Computed values

Crystal	Symmetry	Theory	Quadrupole coupling size (Cu) [MHz]	Highest NQR line (Cu) [MHz]	Field gradient Vzz (Mn) [×10²¹ V/m²]	Field gradient's asymmetry (Mn)	Quadrupole coupling size (Mn) [MHz]	Highest NQR line (Mn) [MHz]
RbCuMnCl5	C2/c	r2SCAN+U+rVV10	78.1	39.1	-3.22	0.75	25.7	7.07